{"formula": "Ni₃TiCa₂As₄", "sg": "#21", "case": "Si incorporated on the As sublattice (SiAs) (site 3 of 3), 1 of 12 replaced", "xc": "r²SCAN", "remark": "doubtful: the average over energy may be far from the value at the Fermi level itself, and can even change the other way", "density of states within about 0.4 eV of the Fermi level [states/eV per atom]": 0.448}
{"formula": "silver antimony sulfide (AgSbS₂)", "sg": "#99", "case": "(100) face, 8.2 Å thick layer", "xc": "GGA-PBEsol", "surface energy [J/m2]": 0.3}
{"formula": "Al₄Te₄BrClI₂", "sg": "#1", "xc": "MACE-MPA-0+D3(BJ) (machine-learned potential)", "formation energy [eV/atom]": -0.8}
{"formula": "WC-type molybdenum mononitride", "case": "Mg incorporated on the Mo sublattice (MgMo), 1 of 27 replaced", "xc": "HSE", "density of states within about 0.4 eV of the Fermi level [states/eV per atom]": 0.419}
{"formula": "HfPd6In", "sg": "P4/mmm", "case": "neutral In vacancy, 32-atom cell, from the pure elements", "xc": "SOGGA", "formation energy [eV]": 4.0}
{"formula": "TiHfS₄", "sg": "#74", "xc": "MACE-MPA-0 (machine-learned potential)", "volume [Å³/atom]": 22}
{"formula": "In₂Rh", "sg": "#140", "xc": "v2-sregTM", "density of states within about 0.2 eV of the Fermi level [states/eV per atom]": 0.474}
{"formula": "PdNi2P", "case": "(010) film, about 8 Å thick (on the ordered crystal's own axes), with Pt for the outermost Pd", "xc": "HSE", "calculated band gap [eV]": 0.0}
{"formula": "CuIr₄La₂As₃", "sg": "#115", "case": "neutral As antisite on the Ir site (AsIr) (site 2 of 3), supercell of 40 atoms", "xc": "r²SCAN", "mean outward shift of the defect site's first shell of neighbours [Å]": 0.160, "largest shift of a host atom [Å]": 0.421}
{"formula": "Ti₃Pb₂O₈", "sg": "#12", "xc": "GGA-PBEsol", "bulk modulus [GPa]": 95}
{"formula": "Mg₅CaP₄", "sg": "#164", "case": "neutral P monovacancy (VP) (next to 3 Ca and 4 Mg), pure-element reservoirs, 40-atom supercell", "xc": "r²SCAN", "formation energy [eV]": 4.3}
{"formula": "Zn₂KCsAs₂", "sg": "#164", "xc": "PET-MAD-S 1.6 (machine-learned potential)", "elastic constant C44 [GPa]": 16.33, "Poisson's ratio (Hill average)": 0.214, "longitudinal speed of sound in a polycrystal [km/s]": 3.930, "transverse speed of sound in a polycrystal [km/s]": 2.371, "elastic Debye temperature [K]": 255.9}
{"formula": "Mo₅Hf₅Ge₆", "sg": "#150", "case": "Bi incorporated on the Ge sublattice (BiGe) (next to 2 Ge, 5 Hf and 4 Mo), 1 of 12 replaced", "xc": "SG4", "remark": "doubtful: the average over energy may be far from the value at the Fermi level itself, and can even change the other way", "density of states within about 0.4 eV of the Fermi level [states/eV per atom]": 0.682}
{"formula": "AlGaCu₂Co₂Ti₂", "sg": "#115", "case": "neutral Ti monovacancy (VTi) (site 1 of 2), supercell of 32 atoms", "xc": "GGA-PBEsol", "density of states within about 0.4 eV of the Fermi level [states/eV per atom]": 0.759}
{"formula": "HfV2O6", "sg": "C2/m", "case": "(110) surface, 6.5 Å film", "xc": "AM05", "net magnetic moment [μB/atom]": 0.2}
{"formula": "CoPtCu2", "sg": "P4mm", "case": "(110) surface, 7.5 Å film", "xc": "DFT-LDA", "net magnetic moment [μB/atom]": 0.5}
{"formula": "Nb2Cr3Al", "sg": "R-3m", "case": "neutral Nb vacancy, 24-atom cell", "xc": "r²SCAN", "mean outward shift of the defect site's first shell of neighbours [Å]": -0.003, "largest shift of a host atom [Å]": 0.040}
{"formula": "AlSc₃N₂", "sg": "#194", "case": "S incorporated on the N sublattice (SN), 1 of 16 replaced", "xc": "HSE", "substitution energy [eV]": 1.3}
{"formula": "In₅Cu₁₀B₅As₂S₁₈", "sg": "#1", "case": "pair in the far arrangement", "xc": "GGA-PBEsol", "interaction energy of the pair (negative for attraction) [eV]": -0.062}
{"formula": "CuGe2P3", "sg": "Cc", "case": "Bi substituting for Ge (site 1 of 2), 1 in 12", "xc": "r²SCAN", "lattice constant a [Å]": 6.584, "lattice constant b [Å]": 11.44, "lattice constant c [Å]": 6.608, "mean distance from the doped site to its 4 nearest neighbours [Å]": 2.654, "change in volume per atom [%]": 2.709}
{"formula": "RuNb₂Te₄", "sg": "#12", "case": "(110) face, 10.6 Å thick layer", "xc": "HSE", "remark": "doubtful: it includes the strain energy of another functional's geometry", "surface energy [J/m2]": 0.7}
{"formula": "sodium monophosphide (NaP)", "case": "(001)-cut slab, thickness of about 10 Å, with substitution of the outermost Na by K", "xc": "HSE", "ionization energy [eV]": 2.0}
{"formula": "Al₂Ga₂Rh₃", "sg": "#166", "case": "(0001) face, 20.2 Å thick layer", "xc": "GAM", "density of states within about 0.2 eV of the Fermi level [states/eV per atom]": 0.477}
{"formula": "CdBa₂TeO₆", "sg": "#148", "case": "neutral Cd antisite on the Ba site (CdBa), pure-element reservoirs, 30-atom supercell", "xc": "GGA-PBEsol", "formation energy [eV]": 5.0}
{"formula": "GaInCu₂S₄", "sg": "#121", "case": "Ag incorporated on the Cu sublattice (AgCu), dopant: Ag, 12.5%", "xc": "SG4", "calculated widest gap near the Fermi level [eV]": 0.266, "calculated gap between filled and empty levels [eV]": 0.266}
{"formula": "AlGa₂NP₂", "sg": "#8", "xc": "HISS", "calculated widest gap near the Fermi level [eV]": 1.122, "calculated gap between filled and empty levels [eV]": 1.122}
{"formula": "Ga₅PdSc₃", "sg": "#189", "case": "Pb incorporated on the Ga sublattice (PbGa) (12-fold site), dopant: Pb, 20%", "xc": "r²SCAN", "lattice constant c [Å]": 4.140, "mean distance from the doped site to its 12 nearest neighbours [Å]": 3.054, "change in volume per atom [%]": 8.191}
{"formula": "A15 IrCr₃", "case": "Zn incorporated on the Ir sublattice (ZnIr), 1 of 8 replaced", "xc": "r2SCAN+rVV10+SOC", "density of states within about 0.4 eV of the Fermi level [states/eV per atom]": 1.187}
{"formula": "VCo5", "sg": "C2/m", "xc": "PBEsol+DMFT", "largest lasting moment of a d shell in the paramagnet [μB]": 0.600, "largest instantaneous moment of a d shell [μB]": 1.891, "mass enhancement of the quasiparticles": 1.880}
{"formula": "In₄AsNSb₂", "sg": "#6", "xc": "PET-OMat-S (machine-learned potential)", "shear modulus (Hill average) [GPa]": 21.71, "Young's modulus (Hill average) [GPa]": 56.35, "highest zone-centre vibration of the computed cell [cm⁻¹]": 460.2, "energy of mixing from In2AsSb and In2NSb in the Pmc21 structure [meV/atom]": 45.13, "Poisson's ratio (Hill average)": 0.297, "Vickers hardness (empirical estimate) [GPa]": 3.279}
{"formula": "ZnCu₈Mg₃", "sg": "#8", "xc": "r2SCAN+SOC", "density of states within about 0.4 eV of the Fermi level [states/eV per atom]": 0.359}
{"formula": "Zr8NO2", "sg": "P-3m1", "case": "(10-10) surface, 17.5 Å film", "xc": "HSE03", "remark": "doubtful: it includes the strain energy of another functional's geometry", "surface energy [J/m2]": 1.5}